Q: What does DFT (r2SCAN) give for Ba4Zr3O10 (I4/mmm) (at 300 K)?
A: The phonon thermal conductivity in the a direction inside one 100 nm grain is 3.2 W/m·K, the lattice thermal conductivity along the b axis within a single 100 nm grain is 3.2 W/m·K and the c-axis lattice thermal conductivity of a single 100 nm grain is 1.5 W/m·K.

Task: estimate the r²SCAN+rVV10 result for ZnRh2Te4 (Fd-3m) (remark: without LO-TO splitting).
Answer: maximum zone-center phonon frequency (no LO-TO splitting) 232 cm^-1

Q: What does HSE06 + SOC give for n-type conduction in Te2Se (R3m)?
A: The maximum PF/τ at 300 K is 11 ×10¹⁰ W/(m K² s), the maximum PF/τ at 600 K is 29 ×10¹⁰ W/(m K² s) and the maximum PF/τ at 900 K is 46 ×10¹⁰ W/(m K² s).

Q: What does r²SCAN + SOC give for n-type conduction in AgAsTeO6 (P-31c) (remark: The undoped crystal's own electrons and holes change the coefficient by 10 μV/K or more up to 10¹⁸ per cm³ at 900 K, and the second set's often at heavier doping and lower temperature too. Those values hang on the gap, and on giving electrons and holes the same relaxation time. r2SCAN usually makes a gap too narrow. HSE06 gives these bands a gap of 2.06 eV)?
A: The thermopower at 600 K for a doping level of 1e+18 cm⁻³ is -452 uV/K, the thermopower at 600 K for a doping level of 1e+19 cm⁻³ is -260 uV/K and the thermopower at 600 K for a doping level of 1e+20 cm⁻³ is -98 uV/K.